B3 ZnO, neutral zinc monovacancy, supercell of 32 atoms / PBEsol (remark: doubtful: the moment doesn't fit the electron count, so bands are partly filled on this k-mesh) / net spin magnetization integrated over the cell: 1.127 Bohr magnetons / maximum spin magnetic moment on a single atom: 0.130 Bohr magnetons
orthorhombic HfTiO4 (space group P2_12_12), tantalum substituting for hafnium, 1 in every 4 substituted / LDA / net spin magnetization integrated over the cell: 1 Bohr magnetons / maximum spin magnetic moment on a single atom: 0.270 Bohr magnetons
In2GaAlAs4 (space group R3m), neutral As vacancy (next to 1 Ga and 3 In), 32-atom cell / LDA (remark: doubtful) / net spin magnetization integrated over the cell: 0.249 Bohr magnetons / maximum spin magnetic moment on a single atom: 0.048 Bohr magnetons
ScIn2AlO6 (space group R3), Cd substituting for Al, 1 in 4 / PBE / net spin magnetization integrated over the cell: 0.999 Bohr magnetons / maximum spin magnetic moment on a single atom: 0.099 Bohr magnetons
rocksalt BaTe (space group Fm-3m), bismuth substituting for tellurium, 1 in every 16 substituted / PBEsol / net spin magnetization integrated over the cell: 1 Bohr magnetons / maximum spin magnetic moment on a single atom: 0.388 Bohr magnetons
trigonal WMoSe3Te (space group P3m1), indium substituting for molybdenum (next to 6 Se), 25% In-doped / LDA (remark: doubtful) / net spin magnetization integrated over the cell: 0.084 Bohr magnetons / maximum spin magnetic moment on a single atom: 0.027 Bohr magnetons
hexagonal Ge3Si3N8 (space group P-6), bismuth substituting for germanium, 1 in every 6 substituted / revPBE (remark: doubtful) / net spin magnetization integrated over the cell: 0.333 Bohr magnetons / maximum spin magnetic moment on a single atom: 0.077 Bohr magnetons
zincblende GaN (space group F-43m), neutral nitrogen monovacancy, supercell of 32 atoms / PBEsol (remark: doubtful) / net spin magnetization integrated over the cell: 0.103 Bohr magnetons / maximum spin magnetic moment on a single atom: 0.005 Bohr magnetons